Computed values

| Formula | Space group | System | Theory | Remark | Result |
|---|---|---|---|---|---|
| reaction Co(iPr-amd)2* → Co(CH3CH(CH2)NC(CH3)NCH(CH3)CH3)(iPr-amd)* + H* on Co/Si-terminated CoSi(100) precovered with 0.6 iPr-amd per nm² | - | 1.56 nm² cell, iPr-amd: N,N'-diisopropylacetamidinate | rev-vdW-DF2 | the barrier may be far too high, as the path may not begin at the reactant's lowest pose | length of the breaking C-H bond in the transition state 1.57 Å; ν‡ (magnitude of the imaginary frequency, fixed slab) 725 cm-1; transition-state net Bader charge of the adsorbate -0.45 e; ΔE_ZPE‡ for the forward reaction -0.12 eV |
| amorphous phase of In-Ga-Zn-O with 3:1:1 cation stoichiometry | - | Zn atom (neighbours O at 1.94, 2.00, 2.15 and 2.17 Å; H at 1.68 Å; nearest metal In at 2.88 Å; 1.45 Å from the defect) at an O vacancy holding one H (charge +1; as H on metal; the missing O was bonded to 2 In and 2 Zn; nearest metals Zn at 1.5 Å, In at 2.2 Å, In at 2.3 Å, Zn at 2.3 Å and Zn at 3.4 Å) | LAK ΔSCF on r2SCAN geometries | not checked against measurements; a learned potential made the glass; without the cell's charged background, about 0.2 eV higher per unit of positive charge | Zn 2p XPS binding energy shift vs. the mean over Zn atoms in the defect-free film 0.02 eV |
| polar Pca2₁ phase of HfO2 with 9.38 cat.% Sc and 9.38 cat.% V | - | unstressed, disorder represented by a single Hf26Sc3V3O64 quasirandom cell | r2SCAN meta-GGA | not checked against measurements | calculated energy band gap (counting any defect levels) 1.90 eV |
| near-interface N dangling bond back-bonded to two Si for Si3N4 on polar GaN faces | - | 3.3 Å into the amorphous Si3N4 from interface 2, the N face, (000-1), of GaN against Si3N4, total charge 0, reaction: N• + H2 → N-H + H | LC-ωPBE | one path at one site in one model; not checked against measurements | ΔE_rxn (separated reactants → separated products) -0.05 eV |
| amorphous phase of In-Ga-Zn-O with 4:1:1 cation stoichiometry | - | In atom (bonded to 6 O; 2.99 Å from the defect) at interstitial H (charge -1; as H on metal; nearest metals Zn at 1.6 Å, In at 2.4 Å, Ga at 2.9 Å, In at 3.0 Å and In at 3.0 Å) | HSE06 on r2SCAN geometries | such values missed their lab check, which had only other elements; a learned potential made the glass; usually not the lowest form at this charge | ¹¹⁵In NMR quadrupolar coupling parameter C_Q -70 MHz |
| a shorted capacitor of polar (Pca21) HfO2 (111) between Cr(111) electrodes | - | 6 cation planes thick, bcc Cr strained to fit the film, abrupt single-domain model, polarization counted from cubic fluorite, planes counted from the interface that the polarization points away from | r2SCAN+rVV10 | not checked against measurements; the electrode is strained by up to 5.6% | DOS at the Fermi level in cation layer 1 0.072 per eV per cation; DOS at the Fermi level in cation layer 2 0.0036 per eV per cation; DOS at the Fermi level in cation layer 3 0.00020 per eV per cation; DOS at the Fermi level in cation layer 4 0.00033 per eV per cation; DOS at the Fermi level in cation layer 5 0.0056 per eV per cation; DOS at the Fermi level in cation layer 6 0.12 per eV per cation |
| diffusion of the interstitial N along the coincidence interface of RuAl(110) with Si-terminated 3C-SiC(111) | - | matched at 13:20 surface cells, rotated by 16.1°, SiC strained by 0.8% and -1.3% | DFT (PBEsol) | the same calculation in r2SCAN missed its lab check; an idealized interface | migration barrier E_m, [001] direction 2.09 eV; migration barrier E_m, [1-10] direction 2.09 eV; excess migration barrier over bulk for the easiest direction 0.29 eV; migration barrier in the easiest direction minus the bulk's, plus the segregation energy -0.89 eV |
| bare Rh(111) | - | band of the Co-C stretch of C bonded to Co, O and three Rh (mixed with the symmetric Rh-C stretch of C bonded to Co, O and three Rh; the higher in wavenumber of 2 such; one mode per cell) at the reacting site after the step CoCp(CO)2 → Co(C5H5)(CO)* + CO*, 1.0 nm² cell | rev-vdW-DF2 | not checked against measurements; the product may have lower forms | IR intensity per cell with the field normal to the surface 10 km/mol |
| 4H-silicon carbide | - | pair made of a P substitutional on Si and a C antisite on the Si site, 4H polytype, charge -1, on the Si site with 4 C at 1.88 to 1.89 Å, atom: P with 4 C at 1.70 to 1.84 Å, part of the defect | r2SCAN meta-GGA | - | ground-state partial charge on phosphorus from Bader analysis 2.44 e |
| initially bare α-quartz SiO2(0001), closed by siloxane bridges, after replacing 3.5 O per nm² by 2 Cl each | - | removal of one surface atom as SiCl4(g), 1.44 nm² cell | HSE06//r2SCAN+rVV10 | not checked against measurements; a rebuilt layer, which a real surface needn't reach; an upper bound | ΔE_rem (minimum over sites found, any ligands supplied by the surface) 5.57 eV |
| Bi adatom on Ir(100) | - | - | r2SCAN+rVV10 | this method missed its lab check on metal adatoms | adatom binding energy relative to the free atom (negative = bound) -5.481 eV |
| Mo3Si | Pm-3n | Cr migration by the vacancy mechanism, on Mo's site, paired with a vacancy of Mo | optB86b-vdW on r2SCAN geometries | not checked against measurements; activation energies built on it missed their lab check | migration energy for three-dimensional diffusion 2.56 eV; maximum saddle-point energy of the dopant-moving jumps, with the lowest dopant–vacancy pair as zero 2.56 eV |
| amorphous indium zinc oxide with an atomic In:Zn ratio of 5:1 | - | Zn atom (bonded to 4 O; 3.86 Å from the defect) at interstitial H (charge +1; as a hydroxyl; nearest metals Zn at 2.4 Å, In at 2.6 Å, In at 2.7 Å, In at 2.8 Å and Zn at 2.8 Å) | r2SCAN meta-GGA | not checked against measurements; a learned potential made the glass; without the cell's charged background, about 0.2 eV higher per unit of positive charge; with the core hole its sign may differ | Zn 1s binding energy shift in the initial-state approximation, relative to the Zn mean in the pristine film 0.21 eV; defect-induced initial-state shift in the Zn 1s binding energy of the same atom 0.01 eV |
| elementary step WCl5(ads) + Si(ads) → WCl4(ads) + SiCl(ads) on Si-terminated tetragonal WSi2(112) at a precoverage of 14.5 Si nm⁻² | - | in-plane cell area 1.24 nm² | rev-vdW-DF2 | this method missed its lab check on clean surfaces' barriers; the surface itself rearranges; an adsorbed state may be short-lived; the layer rearranges into a lower form than its reference; the barrier may be too high, as the path starts above the reactants' lowest state; the search may have missed a lower arrangement of the layer; the path may rise further; only an estimate, as no saddle converged; further bonds break past the saddle | activation barrier for the back reaction starting from separately adsorbed products 2.31 eV |
| bulk ZnTe (F-43m) in which Cl substitutes for 6.25% of the Te (N_Cl = 1.1×10²¹ cm⁻³) | - | ordered doping with neutral centers, lattice parameters constrained to undoped r2SCAN+rVV10 values, excluding spin-orbit coupling | LAK on r2SCAN geometries | the same calculation in HSE06 missed its lab check | calculated E_g(doped) − E_g(undoped), taken between host-like band edges -0.300 eV |
| In2O3 in the amorphous state | - | In atom (bonded to 6 O; 3.37 Å from the defect) at an O vacancy (charge +2; the missing O was bonded to 3 In; nearest metals In at 2.2 Å, In at 2.4 Å, In at 2.6 Å, In at 3.0 Å and In at 3.4 Å) | r2SCAN meta-GGA | such values missed their lab check, which had only other elements; a learned potential made the glass | ¹¹⁵In NMR quadrupolar coupling parameter C_Q 149 MHz; asymmetry parameter η of the electric field gradient tensor 0.75 |
| Ga7AlAs8 | F-43m | Bi on Al's site, an ordered alloy | r2SCAN meta-GGA | - | Bader charge of the Bi atom in charge state +2 0.60 e; Bader charge of the Bi atom in charge state +1 0.64 e; Bader charge of the Bi atom in charge state 0 0.69 e |
| Zn2SnO4 (P4122), with 12.5% of Sn replaced by Zr (1.5 × 10^21 cm^-3) | - | periodically doped with neutral impurities, r2SCAN cell parameters from before doping, excluding SOC | HSE06 on r2SCAN geometries | not checked against measurements | ΔE_V on doping (host-core aligned) -0.006 eV; VBM spectral weight 99 %; zirconium character of the valence band edge 0.1 %; change in CBM energy due to doping, with the host atom cores as reference 0.170 eV; unfolded spectral weight of the conduction band minimum 94 %; Zr contribution to the conduction band minimum 0.7 % |
| InGaZnO4 in the amorphous state | - | O atom (bonded to 1 In and 2 Ga; 2.31 Å from the defect) at an O vacancy with one H 2.4 Å away (charge -1; as H on metal; the missing O was bonded to 3 In and 1 Ga; the metals nearest to the vacant site are Ga at 1.4 Å, In at 1.9 Å, In at 2.1 Å, In at 2.5 Å and Ga at 3.4 Å) | HSE06 on r2SCAN geometries | such values missed their lab check; a learned potential made the glass; it may ionize in a larger cell; metals trap two of the electrons, and in HSE06 such forms are almost never as stable as charge +1 | ¹⁷O quadrupolar coupling constant C_Q 6.37 MHz |
| MgO | Fm-3m | Ti on Mg's site next to a vacancy of Mg, charge +1, spin 1/2, about Cs symmetry, nucleus: Ti with 6 O at 1.87 to 2.11 Å, part of the defect, 4.57 Å from the atom with the most spin | r2SCAN on HSE06 geometries | not checked against measurements; HSE06, which gave the structure, may spread the hole too far | quadrupole coupling constant eQV_zz/h for titanium-47 -15.5 MHz |
| Si(100)-(2×1), with one NH2 and one H on each dimer, and every NH2 on the same side of the row | - | etch step (*Si)2(*SiH)Si(NH2) + HBr(g) → (*Si)2SiBr(NH2) + *SiH2 (HBr breaking the Si-Si dimer bond), 1.18 nm² cell | RPBE//r2SCAN+rVV10 | not checked against measurements | product energy relative to the separated reactants -0.21 eV |
| amorphous indium zinc oxide with an atomic In:Zn ratio of 1:2 | - | Zn atom (bonded to 4 O; 3.38 Å from the defect) at interstitial H (charge -1; as a hydroxyl; nearest metals Zn at 2.5 Å, Zn at 2.7 Å, In at 2.8 Å, Zn at 2.8 Å and In at 3.1 Å) | r2SCAN meta-GGA | not checked against measurements; a learned potential made the glass; it may ionize in a larger cell; metals trap two of the electrons, and in HSE06 such forms are almost never as stable as charge +1; includes a lasting rearrangement of the glass; without the cell's charged background, about 0.2 eV higher per unit of positive charge; with the core hole its sign may differ | Zn 1s binding energy shift in the initial-state approximation, relative to the Zn mean in the pristine film 0.04 eV; defect-induced initial-state shift in the Zn 1s binding energy of the same atom 0.16 eV |
| amorphous HfO2 on an amorphous InGaZnO4 substrate | - | interstitial O (charge -2; 5.8 Å into the amorphous HfO2 from the interface; nearest its centre are O at 0.0 Å, Hf at 2.0 Å and Hf at 2.0 Å) in a stack | PBEsol on HSE06 geometries | atoms' shifts narrowly missed their lab check; one small model of the interface; includes a wider rearrangement of the stack; atoms move off their sites | defect-induced initial-state O 1s core-level shift for one atom 2.7 Å from the defect center -0.04 eV; defect-induced initial-state O 1s core-level shift for one atom 2.9 Å from the defect center -0.51 eV; defect-induced initial-state O 1s core-level shift for one atom 3.0 Å from the defect center 0.92 eV; defect-induced initial-state O 1s core-level shift for one atom 3.1 Å from the defect center -0.15 eV; initial-state ΔBE(O 1s) due to the defect (single atom, lower ΔBE of 2 site types 3.3 Å from defect center) -0.79 eV; change in O 1s binding energy on introducing the defect (initial-state model, single atom, higher in value of 2 kinds of site 3.3 Å from the defect centre) -0.07 eV |
| V_Al near the interfaces of Si3N4 on polar-terminated Al0.25Ga0.75N | - | 1.4 Å into the Al0.25Ga0.75N from interface 2 (N-face (000-1) Al0.25Ga0.75N against Si3N4), site bonded to 4 N | HSE06 hybrid DFT | one site in one model | total spin magnetisation in charge state -3 0.00 Bohr magnetons; closest N–N distance across the vacancy at charge -3 2.88 Å |
| GeSe2 in the amorphous state | - | one HF molecule, at one cell's bottleneck, in a ring of 13 Ge and 13 Se atoms, centred 2.9 Å from the nearest atom of the undisturbed glass, closest contact H to Se 2.40 Å | transition-state theory on r2SCAN+rVV10 | not checked against measurements; a learned potential made the glass; uncertain by an order of magnitude or more; a real film may be far more permeable | log10 permeability coefficient (mol m⁻¹ s⁻¹ Pa⁻¹) for that cell at 200 °C, dilute gas -12.1; log10 permeability coefficient (mol m⁻¹ s⁻¹ Pa⁻¹) for that cell at 400 °C, dilute gas -12.5 |
| clean Re(0001) | - | ordered monolayer of the thiol C10H5F17S (R-SH → RS* + ½ H2, R = 1H,1H,2H,2H-perfluorodecyl), 3.81 molecules/nm², 1 per cell | rev-vdW-DF2 | not checked against measurements | average reaction energy per adsorbate (uncoated surface and gas as reference, negative = favourable) -2.66 eV; reaction energy per unit area relative to the uncoated surface and gas-phase molecules (negative = favorable) -10.1 eV/nm²; substrate work function before coating 5.28 eV |
| β-gallia | - | pair made of a Ga vacancy defect and a Mg substitutional on Ga, Ga sites with 4 O ligands, mean bond length 1.84 Å, and 4 O ligands, mean bond length 1.84 Å, net spin moment 1 μB when the charge is +1 and 2 μB when it is 0, metastable geometry at charge 0 | DD-r2SCAN | the same atoms are lower as another defect; one charge is never the lowest (negative U); the pair isn't bound at some charges; such values missed their lab check | vertical photoionization energy for electron emission from charge state 0 5.11 eV |
| ordered Hf0.5Zr0.5O2 | Pc, No. 7 | pair made of a Sc substitutional on Hf and a C substitutional on O, polar orthorhombic phase, Hf and Zr in alternate (001) planes, charge +2, spin 1/2, on the O site with 1 Hf and 2 Zr at a mean 2.11 Å, about C1 symmetry, nucleus: O with 2 Zr at 2.12 to 2.26 Å, 1 Sc at 2.15 Å and 1 Hf at 2.20 Å, 2.68 Å from the atom with the most spin | DD-PBE0 on HSE06 geometries | - | isotropic hyperfine parameter a for ¹⁷O -9.42 MHz; electron–nuclear dipolar coupling constant T for ¹⁷O (A∥ = A_iso + 2T) -2.39 MHz; ¹⁷O quadrupolar coupling constant C_Q -1.36 MHz; spin density integrated over the atom's Voronoi cell 0.017 electrons |
| amorphous indium gallium oxide with an atomic In:Ga ratio of 1:2 | - | O atom (neighbours Ga at 2.02 Å (which has 5 O), In at 2.07 Å (5 O), In at 2.11 Å (5 O), Ga at 2.20 Å (5 O); 2.73 Å from the defect) at an O vacancy (charge 0; the missing O was bonded to 2 In and 2 Ga; nearest metals Ga at 1.5 Å, In at 1.9 Å, In at 2.3 Å, Ga at 2.5 Å and Ga at 3.4 Å), 1 eV smearing, energy calibration from the experimental ZnO peak position | r2SCAN with a full core hole | not checked against measurements; a learned potential made the glass | O K-edge absorption cross section at the 1st of 4 peaks 0.89 Mb; σ_peak (O K-edge, 2nd of 4 peaks) 0.77 Mb; O K-edge NEXAFS cross section at the 3rd of 4 maxima 0.86 Mb; σ_abs at the 4th of 4 O K-edge maxima 0.47 Mb |
| titanium disilicide | P6222, No. 180 | (01-12) cleavage, C40 structure, cut between atomic planes 0.44 Å apart, with 1 Si per cell outermost on one side and 2 Si per cell on the other | r2SCAN meta-GGA | - | broken-bond density 48.7 per nm²; longitudinal modulus along the plane normal 323 GPa |
| Ni2Al3 | P-3m1 | Si on Al's site, the lowest of the inequivalent sites | optB86b-vdW on r2SCAN geometries | not checked against measurements | Si impurity formation energy, referenced to bulk Si and bulk Al 0.11 eV |
| titanium monosilicide | Pnma, No. 62 | interstitial Ar atom, argon pressure of 1 bar, provided no compound is formed | RPBE on rescaled r2SCAN geometries | not checked against measurements; the small cell strains the interstitial, raising its energy | log10 of the equilibrium concentration of dissolved Ar in atoms per host atom at 100 °C -145.6; log10 of the equilibrium concentration of dissolved Ar in atoms per host atom at 400 °C -84.0; log10 of the equilibrium concentration of dissolved Ar in atoms per host atom at 800 °C -55.4 |